| crystal | space group | theory | remark | result |
|---|---|---|---|---|
| Li4Mn3Fe3Sb2O16 | #1 | r²SCAN+U shifted to the HSE06 gap | - | long-wavelength refractive index 2.08; ε_∞ 4.31; RI at 589 nm 2.19; long-wavelength birefringence 0.072; optical anisotropy Δn (589 nm) 0.083; absorption threshold for vertical transitions at α = 1 μm⁻¹ 2.50 eV |
| C18H20N2Se2 | #2 | r²SCAN+rVV10 shifted to the HSE06 gap | - | long-wavelength refractive index 1.91; ε_∞ 3.66; RI at 589 nm 2.00; long-wavelength birefringence 0.520; optical anisotropy Δn (589 nm) 0.615; Abbe's number 12 |
| LiBaVF6 | #5 | r²SCAN+U shifted to the HSE06 gap | - | long-wavelength refractive index 1.47; ε_∞ 2.16; RI at 589 nm 1.48; long-wavelength birefringence 0.014; optical anisotropy Δn (589 nm) 0.015; Abbe's number 78 |
| Tl4SnTe3 | #140 | r²SCAN+rVV10 shifted to the HSE06 gap | - | long-wavelength refractive index 4.85; ε_∞ 23.5; RI at 589 nm 5.71; long-wavelength birefringence 0.347; optical anisotropy Δn (589 nm) 0.458; absorption threshold for vertical transitions at α = 1 μm⁻¹ 0.69 eV |
| Dy3Au3Sb4 | #220 | r²SCAN shifted to the HSE06 gap | 4f levels left out | long-wavelength refractive index 4.59; ε_∞ 21.1; RI at 589 nm 5.37; absorption threshold for vertical transitions at α = 1 μm⁻¹ 1.26 eV; calculated offset of the absorption onset above the band gap 0.31 eV; absorption threshold for vertical transitions at α = 10 μm⁻¹ 1.62 eV |
| NaTl2V3F12 | #166 | r²SCAN+U shifted to the HSE06 gap | - | long-wavelength refractive index 1.60; ε_∞ 2.54; RI at 589 nm 1.62; long-wavelength birefringence 0.039; optical anisotropy Δn (589 nm) 0.036; Abbe's number 36 |
| SrBiSe2F | #129 | r²SCAN shifted to the HSE06 gap + spin-orbit coupling | - | long-wavelength refractive index 4.38; ε_∞ 19.2; RI at 589 nm 2.51; long-wavelength birefringence 2.165; optical anisotropy Δn (589 nm) 0.220; absorption threshold for vertical transitions at α = 1 μm⁻¹ 0.51 eV |
| Rb2MgCl4 | #139 | r²SCAN+rVV10 shifted to the HSE06 gap | - | long-wavelength refractive index 1.62; ε_∞ 2.63; RI at 589 nm 1.64; long-wavelength birefringence 0.002; optical anisotropy Δn (589 nm) 0.002; Abbe's number 52 |
| Fr2GaAlSe4 | #5 | r²SCAN+rVV10 shifted to the HSE06 gap | - | long-wavelength refractive index 2.09; ε_∞ 4.36; RI at 589 nm 2.17; long-wavelength birefringence 0.106; optical anisotropy Δn (589 nm) 0.117; Abbe's number 18 |
| C16H13ClO3S | P-1 | r²SCAN+rVV10 shifted to the HSE06 gap | - | long-wavelength refractive index 1.80; ε_∞ 3.22; RI at 589 nm 1.85; long-wavelength birefringence 0.281; optical anisotropy Δn (589 nm) 0.322; Abbe's number 20 |
| Nb15MoO40F | #5 | r²SCAN shifted to the HSE06 gap | - | long-wavelength refractive index 2.19; ε_∞ 4.81; RI at 589 nm 2.28; long-wavelength birefringence 0.131; optical anisotropy Δn (589 nm) 0.151; Abbe's number 19 |
| Cs2Li2CoO4 | #2 | r²SCAN+U shifted to the HSE06 gap | - | long-wavelength refractive index 1.87; ε_∞ 3.50; RI at 589 nm 1.95; long-wavelength birefringence 0.076; optical anisotropy Δn (589 nm) 0.095; Abbe's number 14 |